Simulation summary

H at an interstitial site in amorphous Sn-Zn oxide (Sn:Zn = 1:1 at. ratio), H bound to Zn/Sn at 1.66/1.82 Å, q = -1, no O closer to H than the one at 2.50 Å by r²SCAN (remark: a learned potential made the glass; this method's wavenumbers just missed their lab check) -> maximum harmonic vibrational wavenumber of H 1802 cm^-1, net atomic charge of H from Bader analysis -0.44 e